Calculated properties

W2Ru5Ir in Amm2, #38 was studied in PBEsol, where its Debye temperature derived from elastic moduli equals 488.6 K.
Within PBEsol, In2Al2As3Sb in Amm2, #38 is found to have a Debye temperature derived from elastic moduli of 271.4 K.
Cu3NbSeTe3 in R3m, #160 was studied in PBEsol, where its Debye temperature derived from elastic moduli equals 224.4 K.
Within rVV10, InBr2I in C2/m is found to have a Debye temperature derived from elastic moduli of 108.0 K.
ScInPbBr6 in P312, #149 was studied in LDA, where its Debye temperature derived from elastic moduli equals 110.5 K.
HfGe2Si3N8 in R-3m, #166 was studied in PBEsol, where its Debye temperature derived from elastic moduli equals 790.0 K.
Within PBEsol, Ba2MgCu in R3m, #160 is found to have a Debye temperature derived from elastic moduli of 102.2 K.
Within PBEsol, K2PbSnP2 in P3m1, #156 is found to have a Debye temperature derived from elastic moduli of 212.8 K.
Within PBEsol, Sc2In2Al3N7 in R3m is found to have a Debye temperature derived from elastic moduli of 748.7 K.
Within PBEsol, CaIn2PbCl6 in R3 is found to have a Debye temperature derived from elastic moduli of 134.2 K.
Within r²SCAN, SrInCuS3 in Cmcm, #63 is found to have a Debye temperature derived from elastic moduli of 248.0 K.
ZrZn2Si in P4/mmm, #123 was studied in HSE06, where its Debye temperature derived from elastic moduli equals 444.9 K.
LuBiO4 in C2/c, #15 was studied in PBEsol, where its Debye temperature derived from elastic moduli equals 346.8 K.
Na2InGaSe4 in I-4 was studied in PET-MAD-S 1.6 (machine-learned potential), where its Debye temperature derived from elastic moduli equals 160.8 K.
LaBiO2S in P21/m, #11 was studied in PBEsol, where its Debye temperature derived from elastic moduli equals 233.4 K.
Within PBEsol, CsRb2I3 in P-3m1 is found to have a Debye temperature derived from elastic moduli of 103.7 K.
Within LDA, InAlBP3 in P3m1, #156 is found to have a Debye temperature derived from elastic moduli of 444.9 K.
Within PBEsol, SrHfP2O8 in P-3m1, #164 is found to have a Debye temperature derived from elastic moduli of 430.5 K.
Within N12, GaAl3AsSb3 in Amm2, #38 is found to have a Debye temperature derived from elastic moduli of 294.1 K.
GeSiC3 in R-3m, #166 was studied in rVV10, where its Debye temperature derived from elastic moduli equals 852.0 K.
MgSnSbBi in R3m, #160 was studied in PBEsol, where its Debye temperature derived from elastic moduli equals 121.8 K.
Al4PAs3 in Pm was studied in GFN1-xTB (tight binding), where its Debye temperature derived from elastic moduli equals 352.7 K.
potassium azide in R-3m, #166 was studied in PBEsol, where its Debye temperature derived from elastic moduli equals 200.7 K.
LaZr2CoIr in Cmcm, #63 was studied in PBEsol, where its Debye temperature derived from elastic moduli equals 234.7 K.
Rb2LaBiS4 in P2/m, #10 was studied in CAM-B3LYP, where its Debye temperature derived from elastic moduli equals 247.9 K.
RuIr2 in P-3m1 was studied in PBEsol, where its Debye temperature derived from elastic moduli equals 486.3 K.
Within PBEsol, AgCuZnGeS4 in I-4 is found to have a Debye temperature derived from elastic moduli of 301.9 K.
BaCuZnAl in R3m, #160 was studied in PBEsol, where its Debye temperature derived from elastic moduli equals 245.6 K.
VFeCoSn in F-43m, #216 was studied in AM05, where its Debye temperature derived from elastic moduli equals 375.4 K.
Rh3AgGa2 in P2/m, #10 was studied in PBEsol (remark: doubtful: it relaxed to a cell whose proportions differ from the given one's by over 8%), where its Debye temperature derived from elastic moduli equals 314.8 K.
Within PBEsol, RbIBr in C2/m is found to have a Debye temperature derived from elastic moduli of 98.15 K.
Within r²SCAN, Sc2O2Se in P-3m1, #164 is found to have a Debye temperature derived from elastic moduli of 552.3 K.